compound, space group, system, functional, formation energy [eV per atom]
Ba3Zn5, P63/mmc, -, r²SCAN+rVV10, -0.21
Cs12Pb11GaBr24Cl12, P1, -, r2SCAN, -1.56
AgCuZnSnSe4, "I-4, #82", -, r2SCAN, -0.45
CuGaOSe, "P21/c, #14", -, r2SCAN, -1.00
KSr23Ni24O72, "Cm, #8", nonmagnetic calculation, r²SCAN+U, -1.83
Ga4Sb3As, P-43m, -, HSE06+D3, -0.22
LuGaO3, "P63cm, #185", -, r²SCAN+rVV10, -3.04
GaTi6N4, "Cmcm, #63", -, r2SCAN, -1.58